First-principles data

Formula  Method  Remark  Calculated gap with tail states [eV]
amorphous Al36Y35Sc29 oxide  HSE06  a learned potential made the glass  5.20
a-Si₃₁.₁Al₆.₄O₄₃.₇N₁₈.₇  HSE06  a learned potential made the glass  4.93
a-Al-Si-O (cation ratio Al:Si = 57:43)  HSE06  a learned potential made the glass  5.64
amorphous Si90Sr10 oxide  HSE06  a learned potential made the glass  5.57